bare cubic TaN(100), distorted, surface Ta atom (bonded to 5 N, and to I of the adsorbate; 0.6 Å below the adsorbate-free surface's top heavy atom; one of 2 alike) beside reacted HI (split into I (on Ta) and H (on Ta)), coverage 0.65 per nm² by r²SCAN ΔSCF on r²SCAN+rVV10 geometries (remark: its lab check passed, but had no case like this; the thin slab distorts; the surface is metastable, as it has a lower form; the slab is probably too thin, so it may be 0.4 eV off; other products may be lower) => Ta 4f7/2 binding energy shift relative to the substrate peak -0.21 eV, initial-state contribution to the Ta 4f7/2 core-level shift relative to the substrate peak -0.31 eV, core-hole screening contribution to the Ta 4f7/2 BE shift relative to the substrate signal 0.10 eV